DFT results

According to r²SCAN+rVV10, the reaction Ge-O + H2O → Ge-OH + H-O of one molecule with one Ge-O bond in amorphous GeO2 (at one 1.75 Å bond picked as typical, with the attacked Ge bonded to 4 O, and the leaving O to 2 Ge at an angle of 122° to the bond, at the transition state) (remark: a learned potential made the glass; the attacked bond doesn't fully break) has a Bader effective charge of the Ge being attacked of 2.55 e, a net atomic charge of the leaving O from Bader analysis of -1.29 e, an atoms-in-molecules (AIM) net charge of the molecule's oxygen of -1.29 e and a Bader charge q(H) of the transferred atom of 0.64 e. At the r²SCAN+rVV10 level, the reaction Ge-S + H2O → Ge-OH + H-S of one molecule with one Ge-S bond in GeS2 (amorphous) (at one 2.15 Å bond picked for a low transition state, with the attacked Ge bonded to 3 S, and the leaving S to 2 Ge at an angle of 105° to the bond, in the product) (remark: a learned potential made the glass; the attacked bond doesn't fully break) shows a Bader effective charge of the Ge being attacked of 1.67 e, a net atomic charge of the leaving S from Bader analysis of -0.36 e, an atoms-in-molecules (AIM) net charge of the molecule's oxygen of -1.23 e and a Bader charge q(H) of the transferred atom of 0.12 e.